Ru₂Al₉ (space group P2₁/c); r2SCAN+rVV10; average DOS within approximately ±0.4 eV of the Fermi level: 0.354 states/eV per atom
Y₃ReB₇ (space group Cmcm), -1.6% biaxial strain in the (001) plane; DFT (PBEsol) (remark: doubtful); average DOS within approximately ±0.4 eV of the Fermi level: 0.283 states/eV per atom
Ir₅Ni₃Ge₄ (space group Pmm2); AM05; average DOS within approximately ±0.4 eV of the Fermi level: 0.583 states/eV per atom
VHfSSe₃ (space group P3m1), no spin; DFT-LDA; average DOS within approximately ±0.4 eV of the Fermi level: 0.520 states/eV per atom
Ta₄WHfC₆ (space group P3m1); LDA (VWN); average DOS within approximately ±0.4 eV of the Fermi level: 0.321 states/eV per atom
Nb₂Ti₃W₃N₈ (space group P3m1), +2% biaxial strain in the (0001) plane; DFT (PBEsol); average DOS within approximately ±0.4 eV of the Fermi level: 0.350 states/eV per atom; E(ε) − E(0): 17.65 meV/atom; mean in-plane stress (negative in compression): 13.85 GPa
CoWP (space group Pnma), +3.6% shear strain between [001] and [100]; DFT (PBEsol) (remark: doubtful: the average over energy may be far from the value at the Fermi level itself, and can even change the other way); average DOS within approximately ±0.4 eV of the Fermi level: 0.618 states/eV per atom
Ni4GeS8 (space group F-43m); r2SCAN meta-GGA; average DOS within approximately ±0.4 eV of the Fermi level: 0.636 states/eV per atom
HfTiRu₂O₈ (space group P2/m), -1.2% uniaxial strain along [100]; DFT (PBEsol) (remark: doubtful: the average over energy may be far from the value at the Fermi level itself, and can even change the other way); average DOS within approximately ±0.4 eV of the Fermi level: 0.644 states/eV per atom
W₃NbSe₃Te₅ (space group Pm); DFT-LDA; average DOS within approximately ±0.4 eV of the Fermi level: 0.350 states/eV per atom
Sr₃ZnFe₂O₆ (space group P4/mmm); DFT (PBEsol); average DOS within approximately ±0.4 eV of the Fermi level: 0.383 states/eV per atom; spin polarisation near the Fermi level: -66.90 %; largest local spin magnetic moment μ_spin: 2.736 Bohr magnetons
W₃PtS₈ (space group P-6m2); PBE+D3(BJ); average DOS within approximately ±0.4 eV of the Fermi level: 0.248 states/eV per atom
TlIn (space group P4/mmm); DFT (PBE); average DOS within approximately ±0.4 eV of the Fermi level: 0.529 states/eV per atom; energy difference ΔE with respect to the R-3m ordered configuration: 2.188 meV/atom
MnFePtNi (space group Pmmm); DFT (PBE); average DOS within approximately ±0.4 eV of the Fermi level: 0.876 states/eV per atom; largest local spin magnetic moment μ_spin: 3.038 Bohr magnetons
Ta₂Mo₂SeTe₇ (space group P3m1); DFT-LDA; average DOS within approximately ±0.4 eV of the Fermi level: 0.448 states/eV per atom
Na₈InHg₃Pb₄ (space group P-6m2), +1.5% biaxial strain in the (0001) plane; PBEsol+D3(BJ); average DOS within approximately ±0.4 eV of the Fermi level: 0.320 states/eV per atom